Calculated properties

Calculations on a (110)-oriented B<sub>4</sub>CO<sub>4</sub> surface [I-4, No. 82] (slab thickness = 4.0 Å) with HISS yield a calculated band gap E<sub>g</sub> of 5.98 eV.
With r²SCAN, we obtain for a neutral Ge vacancy (6-fold site) in CoPtGe2 [P21/m] (32-atom cell, from the pure elements) a defect formation energy of 2.88 eV.